Task: estimate the EAM (force field) result for cubic TaW2Ag intermetallic [Fm-3m] (remark: doubtful: the cell is unstable against strain in DFT).
Answer: bulk modulus K 253 GPa

Q: What does rVV10 give for Al4Te2SeS [R3m]?
A: The bulk modulus K is 30 GPa.

Q: What does MACE-MPA-0 (machine-learned potential) give for Fe2PtNi9 [P4/mmm]?
A: The bulk modulus K is 212 GPa.

Q: What does PET-OMat-S (machine-learned potential) give for trigonal TaWCo4 intermetallic [P-3m1]?
A: The bulk modulus K is 222 GPa.

Task: estimate the PET-OMAD-S (machine-learned potential) result for hexagonal RbAlPH [P6_3mc].
Answer: bulk modulus K 39 GPa

Q: What does r²SCAN give for orthorhombic sodium gold selenide (NaAuSe) [Cmme]?
A: The bulk modulus K is 26 GPa.

Task: estimate the r²SCAN result for tetragonal Rb2SnBr2I2 [I4/mmm] (on the lattice of Rb2GeBr2I2).
Answer: bulk modulus K 25 GPa

Task: estimate the PET-OMat-S+D3(BJ) (machine-learned potential) result for ScAlPAs [Cm].
Answer: bulk modulus K 48 GPa

Q: What does PET-OMat-S (machine-learned potential) give for tetragonal Fe3Co4Sn intermetallic [P4/mmm]?
A: The bulk modulus K is 161 GPa.

Q: What does PET-OMat-S (machine-learned potential) give for Ga3Al5As3Sb5 [R3m]?
A: The bulk modulus K is 52 GPa.

Q: What does GAM give for cubic scandium tin telluride (Sc4SnTe3) [Pm-3m]?
A: The bulk modulus K is 54 GPa.

Task: estimate the SevenNet-l3i5 (machine-learned potential) result for rhombohedral iron nickel silicide (Fe3NiSi4) [R3].
Answer: bulk modulus K 217 GPa